First-principles data

low-density amorphous InGaZnO₄ (5.24 g/cm³), H atom (of a hydroxyl; nearest O at 0.971 and 2.09 Å; its O has Zn at 2.05 Å (which has 5 O), In at 2.15 Å (6 O)) at interstitial H (charge -1; as a hydroxyl; nearest metals Zn at 2.7 Å, In at 2.7 Å, Ga at 3.0 Å, Ga at 3.1 Å and In at 3.2 Å) by LAK on r2SCAN geometries (remark: such values missed their lab check, which had only other elements; a learned potential made the glass; metals trap two of the electrons, and in HSE06 such forms are almost never as stable as charge +1; includes a lasting rearrangement of the glass) → ²H quadrupole coupling C_Q (eQV_zz/h) 0.280 MHz, quadrupolar asymmetry 0.04